r2SCAN+rVV10 gives the (11-20) surface of Ca2AsI in R-3m (6.5 Å film) a calculated band gap Eg of 1.09 eV.
hybrid DFT (HSE06) gives ReZnPb2O6 in I4/m, tetragonal a calculated band gap Eg of 0.00 eV.
rSCAN predicts that CdZnAg4Si2S4Se4 in P1, triclinic has a calculated band gap Eg of 1.08 eV.
DFT (PBEsol) gives MoTa3 in P4/nmm, tetragonal a calculated band gap Eg of 0.00 eV.
PBEsol+DMFT predicts that RhTeBr in C2/m, monoclinic has a calculated band gap Eg of 0.81 eV.
DFT (r2SCAN) gives a (110) film of Rh8Ti (~11 Å thick ({100} of the parent cubic lattice), outermost Rh replaced by Pt) a calculated band gap Eg of 0.00 eV.
hybrid DFT (HSE06) gives spinel MgGa2O4 in Fd-3m a calculated band gap Eg of 5.13 eV.
HSE06+D3 gives Bi2MgF12 in P-1, triclinic a calculated band gap Eg of 4.78 eV.